crystal	symmetry	system	method	result
orthorhombic VW₂NbS₈	Pmm2	uniaxial [100] strain of +2%, laterally clamped	PBE	magnetic moment 0.12 μB/atom
hexagonal Ta₂NbC₃	P-6m2	in the unit cell of Ta₂NbN₃	PBE	theoretical band gap 0.00 eV
tetragonal ZnSbAsO	P4/nmm	under 3 GPa	r²SCAN	density of states within about 0.2 eV of the Fermi level 0.106 states/eV per atom
trigonal Pb₂Zn₂SeSTe₂	P3m1	-	HSE06	theoretical smallest direct gap 1.872 eV